First-principles data

Q: What does G0W0@ωB97X-D3(BJ)//ωB97X-D3(BJ) give for gaseous ScCp2Br (name: bromobis(cyclopentadienyl)scandium) (remark: not checked against measurements)?
A: The binding energy of occupied level 1, counted from the highest, with levels of like energy grouped is 8.3 eV, the binding energy of occupied level 2, counted from the highest, with levels of like energy grouped is 9.2 eV, the binding energy of occupied level 3, counted from the highest, with levels of like energy grouped is 9.4 eV, the binding energy of occupied level 4, counted from the highest, with levels of like energy grouped is 9.6 eV, the binding energy of occupied level 5, counted from the highest, with levels of like energy grouped is 9.9 eV and the binding energy of occupied level 6, counted from the highest, with levels of like energy grouped is 10.2 eV.

Task: estimate the PBEsol at r2SCAN's lattice result for the N_O-N_O associate in periclase (magnesium monoxide) (+4 charge state, C_2v configuration).
Answer: N-N bond distance at the defect site 1.143 Å

Task: estimate the PBEsol on rescaled r2SCAN geometries result for diffusion of interstitial I in cubic cobalt monosilicide (CoSi) (P2₁3) (host Si pushed off its site and replaced by I in the relaxed initial state) (remark: not checked against measurements; the small cell strains the interstitial, raising its energy; the small cell strains the saddle, raising its energy).
Answer: E_m (3D diffusion, without ZPE) 2.64 eV and 3D diffusion barrier with r2SCAN zero-point correction 2.64 eV

Q: What does r²SCAN give for H interstitial in amorphous In-W-O (In:W = 5:1) (charge -1, H bonded to an O whose In neighbours lie at 2.15, 2.29, 2.53 Å, next O at 2.04 Å from the H) (remark: a learned potential made the glass; this method's wavenumbers just missed their lab check)?
A: The O-H stretching mode frequency (harmonic) is 3586 cm-1, the O–H bond length is 0.975 Å and the Bader charge of the hydrogen atom is 0.61 e.

Task: estimate the HSE06 result for Sb_Cd in zinc-blende cadmium(II) telluride (remark: a further charge may be stable).
Answer: lower limit of the stable charge states 0.00 e

Task: estimate the LC-ωPBE-D3(BJ)/SMD//B3LYP-D4 result for the aqueous oxidation of the Si-H bond of SiH(SiH3)2-H (a cluster model of silicon) by H2O2 (2 further explicit waters, etchant at 1 mol/L, an alternative to the lowest path found, one-step oxidation) (remark: this method missed its lab check; a closed shell was kept, though an open one is lower).
Answer: Gibbs free energy of activation ΔG‡ at 25 °C for the greatest climb from the reactants or any previously reached minimum 206.8 kJ/mol

Task: estimate the r²SCAN result for an O atom (bonded to 2 In, 1 Ga and 1 Zn; 2.68 Å from the defect) at an O vacancy (charge 0; the missing O was bonded to 1 In and 2 Ga; nearest metals In at 1.2 Å, Ga at 1.6 Å, Ga at 3.2 Å, Ga at 3.3 Å and Ga at 3.4 Å) in amorphous 1:4:1 indium-gallium-zinc oxide (remark: not checked against measurements; a learned potential made the glass; includes a lasting rearrangement of the glass; with the core hole its sign may differ).
Answer: O 1s binding energy shift in the initial-state approximation, relative to the O mean in the pristine film -0.10 eV and ΔE_B(O 1s, initial state) with respect to the same site in the defect-free cell 0.07 eV

Task: estimate the r²SCAN result for Si_Al substitution at the metastable configuration of the coincidence-site-lattice interface between Al-terminated θ-CuAl₂(001) and N-terminated WC-type TaN(0001) (substituting on the most compressed Al site, one solute atom per 1.08 nm², matched at 3:15 surface cells, rotated by 15°, TaN strained by 0.1% and -3.7%) (remark: not checked against measurements; an idealized interface, with no sites tried inside the TaN; the clean interface may be only metastable; a lower structure may exist).
Answer: impurity segregation energy with respect to a substitutional lattice site in bulk CuAl₂ (negative if bound) 1.04 eV

Q: What does HSE06 give for a Ge dangling bond with three Ge back-bonds in the near-interface region of Ge(001) covered by SiO₂ (1.0 Å on the germanium side of interface no. 2) (remark: one site in one model; this method missed its lab check)?
A: The isotropic hyperfine coupling constant A_iso of the 73Ge nucleus with the most spin density, charge state 0 is -195.8 MHz.

Q: What does HSE06 (relaxed in HSE06) give for fluorine incorporated in place of oxygen in an amorphous oxide of In, Ga and Zn in the atomic ratio 1:3:2 (O site with O–Ga bonds of 1.85, 1.87 and 1.89 Å before defect formation, ε_F at the CBM, μ = ½E(F₂) and ½E(O₂)) (remark: a learned potential made the glass; not checked against measurements; one site in one model)?
A: The E_f (q = +1) is 0.71 eV.

Q: What does LAK ΔSCF on r2SCAN geometries give for a Hf atom (bonded to 6 O at 2.01 to 2.23 Å and 1 Pt at 3.43 Å; 2.2 Å from the defect's centre; 2.6 Å into the monoclinic HfO2(010) from the electrode's outer plane) at an O vacancy (4.1 Å into the monoclinic HfO2(010) from the electrode's outer plane) in a stack of Pt(111)/monoclinic HfO₂(010)/Pt(111) stack (remark: atoms' shifts narrowly missed their lab check; one small model of the interface; atoms move off their sites; the defect has rebonded away from its first site; the oxide's binding energies are probably too high)?
A: The Hf 4f chemical shift with respect to HfF₄ vapour (solid's binding energy from the Fermi level, vapour's from the vacuum level) is -8.97 eV.

Task: estimate the r2SCAN+rVV10 with HSE06 band edges result for Ruᵢ in clausthalite (lead monoselenide) (remark: a lower state may be missing; a charge may not be stable; this method missed its lab check on levels).
Answer: ZPL of the conduction-band-to-defect transition (initial charge state +2) 0.52 eV, E_rel (e⁻ capture at q = +2) 0.29 eV, ⟨ħω⟩ (e⁻ capture, initial q = +2) 14 meV, S (Huang–Rhys, lower bound) for e⁻ capture at q = +2 20.3 and classical activation energy for non-radiative electron capture by a centre of charge +2 0.05 eV

Task: estimate the optB88-vdW on rev-vdW-DF2 geometries result for an ordered monolayer of the phosphonic acid C7H9O3P (R-PO(OH)2 → RPO3H* + ½ H2, R = benzyl) on bare Ni(111) (3.85 molecules per nm², 2 per cell) (remark: this kind of calculation missed its lab check; such changes were mostly too negative; noisy by about 0.05 eV).
Answer: work function change upon coating -1.75 eV

Task: estimate the PBEsol ΔSCF on r2SCAN+rVV10 geometries result for an F atom (in F5Mo; bonded to Mo; F-Mo 1.85 Å) of reacted MoF6 (split into F5Mo (on O and Sn) and F (on Sn)) on pristine rutile SnO₂(110) (surface coverage 0.78 nm⁻²) (remark: not checked against measurements; other products may be lower; less sure, as electrons probably drifted into a level that the hole pulls down).
Answer: F 1s XPS chemical shift referenced to the F atom bonded to Mo in the free MoF₆ molecule -2.06 eV

Task: estimate the optB86b-vdW on r2SCAN geometries result for Hf_Al in cubic gold dialuminide (AuAl₂) (Fm3̄m) (remark: not checked against measurements).
Answer: solution energy of Hf relative to bulk Hf and bulk Al 0.75 eV

Task: estimate the r2SCAN-D4/SMD//B3LYP-D4 with no outer waters result for the aqueous conversion of [Y(C2HO4)(H2O)6]²⁺ (square antiprismatic, singlet, ligand bound by 2 carboxyl O, protonated at carboxyl O) to [Y(C2HO4)(H2O)8]²⁺ (capped square antiprismatic, singlet, ligand bound by 1 carboxyl O, protonated at carboxyl O) (balanced by liquid water; ligand, in any protonation state: oxalate) (remark: not checked against measurements).
Answer: standard Gibbs energy difference (products − reactants) at 25 °C 20.7 kJ/mol

Q: What does HSE06 + transition-state theory with r2SCAN prefactors give for interstitial H in amorphous In-Mg oxide (In:Mg = 5:1) (145-atom sample no. 4) (remark: a learned potential made the glass; the activation energy is too high, to judge by measurements on In-Ga-Zn oxides)?
A: The Arrhenius activation energy of the defect diffusivity (q = +1, 100–400 °C) is 0.92 eV and the log₁₀(D₀ / cm² s⁻¹) for charge state +1, 100–400 °C is -1.6.

Q: What does PBEsol on HSE06 geometries give for Zn on Al's site next to a vacancy of N in wurtzite AlN (P63mc) (charge -1, spin 1/2, about Cs symmetry, nucleus: Al with 4 N at 1.87 to 1.89 Å, 3.05 Å from the atom with the most spin)?
A: The ²⁷Al quadrupolar coupling constant is 0.70 MHz and the net spin within the atom's Voronoi cell is 0.008 electrons.

Q: What does LAK on r2SCAN geometries give for an O atom (bonded to 4 In at 2.13 to 2.27 Å) in non-crystalline In₂O₃ (defect-free, melt-quenched sample 5) (remark: such values missed their lab check; a learned potential made the glass)?
A: The electric quadrupole coupling constant C_Q of the O-17 nucleus is 1.69 MHz.

Task: estimate the PBEsol result for the band of the antisymmetric C-H stretch of CH3 bonded to N (the lower in wavenumber of 2 such; 3 modes per cell) at the reacting site after the step Zn-O-H* + Hf(NMe2)4 → Zn-O-Hf(NMe2)3* + HNMe2 (earlier: ZnMe2 binds at O-H and loses Me as CH4, then H2O replaces the grafted group's Me with OH, releasing CH4) on α-cristobalite SiO₂(101) with a single-silanol density of 4.9 nm⁻² (A_cell = 1.6 nm²) (remark: the product may have lower forms).
Answer: ⟨d⟩ of the stretching bonds 1.112 Å

Task: estimate the rev-vdW-DF2 result for MoO₂I₂(ads) → MoOI₂(ads) + O(ads) on Mo(321) at a H precoverage of 10.8 nm⁻² (lateral cell area: 1.11 nm²) (remark: this method missed its lab check on clean surfaces' barriers; the layer rearranges into a higher form than its reference, and a lower one may exist).
Answer: apparent activation energy relative to the gas-phase reactant -4.72 eV and coverage-induced shift of the transition-state energy from its clean-surface value, both relative to the gas phase 2.15 eV

Task: estimate the PBE0-D3(BJ)/SMD//B3LYP-D4 result for the wet-etch step in which HF in water breaks the Ti-O bond of the TiO₂ cluster model Ti(OH)₃-OTi(OH)₃ (6 added explicit waters, c(etchant) = 1 mol/L, via initial addition of the new group to the metal) (remark: this method missed its lab check; the change with temperature is unreliable; the metal has fewer neighbors than in many solids, so may react far more easily than its film; the metal may hold too few waters; ωB97M-V's barriers on metals are below measured ones; forms with a further bridge, which can be much lower, were left out).
Answer: log10(k_Eyring/s⁻¹) per bond at 80 °C with 1 mol/L etchant 6.0

Task: estimate the TASK on r2SCAN geometries result for InAlP₂ in the P-4m2 structure with 12.5% Mg occupancy of the Al sublattice (1.4×10²¹ cm⁻³) (ordered alloy phase, periodic dopants in the neutral charge state, undoped r2SCAN lattice vectors, spin-orbit effects omitted) (remark: not checked against measurements).
Answer: E_V − E_F (undoped host with the same number of holes in jellium) 0.303 eV

Task: estimate the RPBE on rescaled r2SCAN geometries result for I at a vacancy trap on the Ti sublattice of orthorhombic titanium disilicide (TiSi₂) (Fddd) (I coordination: 4 Ti + 10 Si, one Si atom shifted from Si site to Ti site) (remark: not checked against measurements; the small cell strains the interstitial, raising its energy).
Answer: binding energy E_b between the vacancy and the I interstitial (zero-point vibrations omitted, positive if binding is favourable) 2.47 eV and E_b(I–vacancy) for interstitial I (positive = bound, incl. r²SCAN ZPE) 2.47 eV

Q: What does r²SCAN give for the Al_Y-N_O associate in cubic yttrium sesquioxide (charge +4, C1 symmetry, local vibrational mode: the 3rd highest of 6)?
A: The fractional contribution of the defect's aluminum atom to the kinetic energy of the mode is 0.43, the fraction of the mode's kinetic energy on one O atom 1.73 Å from the defect Al atom is 0.40, the fraction of the mode's kinetic energy on one O atom 1.75 Å from the defect Al atom is 0.14 and the angular deviation from ⟨110⟩ of the motion of the aluminum atom in the defect is 7 °.

Task: estimate the HSE06 result for a single aluminum vacancy near the interface of fully strained Al₀.₅Ga₀.₅N on (0001)-oriented GaN (1.0 Å into the Al0.5Ga0.5N from interface 2, the N face, (000-1), of GaN against Al0.5Ga0.5N, at a site bonded to 4 N, Fermi level at the VBM of GaN, against fcc Al) (remark: one site in one model; the defect moves or rebonds away from this site; not converged with the cell's size; a hybrid's energy for a metal is a doubtful reference; not checked against measurements).
Answer: E_f (q = +4) 7.45 eV and E_f (q = +3) 7.42 eV

Task: estimate the r²SCAN result for As_Ga at the Ga core of the perfect 60° dislocation in cubic gallium monoarsenide (GaAs) (F4̄3m) (Burgers vector 1/2⟨110⟩, line along ⟨110⟩, glide plane (111), core structure: glide set, with a 5/7 ring and a single period, one defect per 16.0 Å of line) (remark: this method missed its lab check in Si).
Answer: defect–dislocation interaction energy, attraction counted as positive, Fermi energy 0.16 eV above the valence band edge 1.94 eV and defect–dislocation interaction energy, attraction counted as positive, Fermi energy 0.72 eV above the valence band edge 2.44 eV

Task: estimate the r2SCAN+rVV10 result for a short-circuited TiN(111)/Al₀.₆₇Sc₀.₃₃N(0001)/TiN(111) capacitor with a wurtzite film and Ti-terminated electrodes (8 cation planes thick, ordered alloy with zigzag chains of the rarer cation, rock-salt TiN strained to fit the film, abrupt single-domain model, with 1 N removed and 1 O added for each outermost cation at its top interface, at the bottom electrode) (remark: this method missed its lab check; the electrode is strained by up to 5.6%; a band edge is near the Fermi level in r2SCAN+rVV10, so carriers may spill into the film; includes any change in the interface's bonding).
Answer: change in electron Schottky barrier height on polarization reversal (P away from minus toward the electrode) -1.31 eV and effective electrode screening length (λ_eff) -0.054 Å

Task: estimate the r2SCAN with semicore states result for an O atom (bonded to 3 Ga at 1.82 to 1.89 Å) (the lower in coupling of 2 such) in amorphous In-Ga oxide (In:Ga = 1:5) (defect-free, quenched sample 8) (remark: such values missed their lab check; a learned potential made the glass).
Answer: electric quadrupole coupling constant C_Q of the O-17 nucleus 4.90 MHz

Task: estimate the ωB97M-V/C-PCM//B3LYP-D4 result for the wet-etch step in which HF in water breaks the Si-Ge bond of the SiGe cluster model Si(OH)₃-Ge(SiH₃)₃ (with 3 extra explicit water molecules and 1 M etchant, via an associative route) (remark: this method missed its lab check).
Answer: Gibbs free energy change from the separated reactants to the product complex at 25 °C -80.1 kJ/mol

Task: estimate the DD-PBE0 on HSE06 geometries result for Sc on Hf's site next to a vacancy of O in HfO2 (Pca21) (charge +2, spin 1/2, on the O site with 3 Hf at a mean 2.10 Å, about C1 symmetry, nucleus: O with 3 Hf at 2.03 to 2.26 Å, 2.54 Å from the atom with the most spin) (remark: the electron may be partly the host's own; the sign means little, as η is near 1).
Answer: ¹⁷O C_Q 2.23 MHz

Q: What does PBEsol on HSE06 geometries give for the Al_Ga-Be_Ga associate in alpha-gallium mononitride (charge 0, spin 1/2, about Cs symmetry, nucleus: N with 1 Al at 1.90 Å and 3 Ga at 1.96 Å, 2.91 Å from the atom with the most spin)?
A: The isotropic part of the nitrogen-14 hyperfine tensor is 2.87 MHz, the ¹⁴N anisotropic hyperfine constant b (A∥ = a + 2b) is 2.62 MHz, the ¹⁴N nuclear quadrupole coupling constant is -0.69 MHz and the net spin within the atom's Voronoi cell is 0.048 electrons.